Calculated properties

## the gas-phase ligand exchange Ru(acac)2(CO)2 + BH3 → RuH(acac)(CO)2 + BH2OC(CH3)(CHC(CH3)(O)), acac: acetylacetonate
ωB97M-V//ωB97X-D3(BJ) results
remark: not checked against measurements
Δ<sub>r</sub>H(298 K): -109.1 kJ mol⁻¹
molar Gibbs energy change on reaction at 100 °C and a pressure of 1 bar: -124.0 kJ mol⁻¹
molar Gibbs energy change on reaction at 200 °C and a pressure of 1 bar: -128.8 kJ mol⁻¹
molar Gibbs energy change on reaction at 300 °C and a pressure of 1 bar: -133.5 kJ mol⁻¹
molar Gibbs energy change on reaction at 400 °C and a pressure of 1 bar: -138.3 kJ mol⁻¹

## the gas-phase ligand exchange MgCp2 + AlCl3 → MgCpCl + AlCpCl2
r2SCAN-D4//ωB97X-D3(BJ) results
remark: not checked against measurements
Δ<sub>r</sub>H(298 K): 10.1 kJ mol⁻¹

## homogeneous gas-phase protolytic reaction between In(CH<sub>3</sub>O)F<sub>2</sub> and CH<sub>3</sub>OH producing In(CH<sub>3</sub>O)<sub>2</sub>F and HF
PBE0-D3(BJ)//ωB97X-D3(BJ) results
Δ<sub>r</sub>H(298 K): 26.3 kJ mol⁻¹

## TiH<sub>2</sub>Br<sub>2</sub> + AlH<sub>3</sub> → TiH<sub>3</sub>Br + AlH<sub>2</sub>Br (gas-phase ligand exchange)
PBE0-D3(BJ)//ωB97X-D3(BJ) results
remark: not checked against measurements
Δ<sub>r</sub>H(298 K): 47.4 kJ mol⁻¹

## GaF<sub>3</sub> + SiH(CH<sub>3</sub>)<sub>3</sub> → GaHF<sub>2</sub> + SiF(CH<sub>3</sub>)<sub>3</sub> (gas-phase ligand exchange)
ωB97M-V//ωB97X-D3(BJ) results
remark: not checked against measurements
Δ<sub>r</sub>H(298 K): -105.7 kJ mol⁻¹
molar Gibbs energy change on reaction at 100 °C and a pressure of 1 bar: -108.0 kJ mol⁻¹
molar Gibbs energy change on reaction at 200 °C and a pressure of 1 bar: -108.7 kJ mol⁻¹
molar Gibbs energy change on reaction at 300 °C and a pressure of 1 bar: -109.4 kJ mol⁻¹
molar Gibbs energy change on reaction at 400 °C and a pressure of 1 bar: -110.2 kJ mol⁻¹

## abstraction reaction RuF5 + CH3 → RuF4 + CH3F in the gas phase
r2SCAN-D4//ωB97X-D3(BJ) results
remark: the same calculation in ωB97M-V missed its lab check on transition metals' reaction enthalpies
Δ<sub>r</sub>H(298 K): -153.6 kJ mol⁻¹

## the gas-phase oxidative addition IrCp(CO) + GeH4 → IrH(GeH3)Cp(CO)
CCSD(T)//ωB97X-D3(BJ) results
remark: the same calculation in ωB97M-V missed its lab check on transition metals' reaction enthalpies; strong spin-orbit coupling is left out
Δ<sub>r</sub>H(298 K): -307.6 kJ mol⁻¹

## AlH<sub>2</sub>(C<sub>2</sub>H<sub>5</sub>) + BH<sub>3</sub> → AlH<sub>3</sub> + BH<sub>2</sub>CH<sub>2</sub>CH<sub>3</sub> (gas-phase ligand exchange)
PBE0-D3(BJ)//ωB97X-D3(BJ) results
remark: not checked against measurements
Δ<sub>r</sub>H(298 K): -23.4 kJ mol⁻¹

## gas-phase protolysis Rh(C2H4)2(acac) + N2H4 → Rh(NH2NH)(C2H4)2 + Hacac, Hacac: acetylacetone (enol), acac: acetylacetonate
r2SCAN-D4//ωB97X-D3(BJ) results
remark: the same calculation in ωB97M-V missed its lab check on transition metals' reaction enthalpies
Δ<sub>r</sub>H(298 K): 80.9 kJ mol⁻¹

## homogeneous gas-phase protolytic reaction between RhF<sub>6</sub> and HCl producing RhClF<sub>5</sub> and HF
r2SCAN-D4//ωB97X-D3(BJ) results
remark: the same calculation in ωB97M-V missed its lab check on transition metals' reaction enthalpies
Δ<sub>r</sub>H(298 K): -26.7 kJ mol⁻¹

## gas-phase protolysis MoH(CH3O)Cp2 + CH3OH → Mo(CH3O)2Cp2 + H2
ωB97M-V//ωB97X-D3(BJ) results
remark: this method missed its lab check on transition metals' reaction enthalpies
Δ<sub>r</sub>H(298 K): 19.4 kJ mol⁻¹
molar Gibbs energy change on reaction at 100 °C and a pressure of 1 bar: 39.9 kJ mol⁻¹
molar Gibbs energy change on reaction at 200 °C and a pressure of 1 bar: 45.0 kJ mol⁻¹
molar Gibbs energy change on reaction at 300 °C and a pressure of 1 bar: 49.7 kJ mol⁻¹
molar Gibbs energy change on reaction at 400 °C and a pressure of 1 bar: 54.1 kJ mol⁻¹

## WO<sub>2</sub>Cl<sub>2</sub> + SiH<sub>2</sub>I<sub>2</sub> → WO<sub>2</sub>ClI + SiH<sub>2</sub>ClI (gas-phase ligand exchange)
CCSD(T)//ωB97X-D3(BJ) results
remark: not checked against measurements
Δ<sub>r</sub>H(298 K): -12.2 kJ mol⁻¹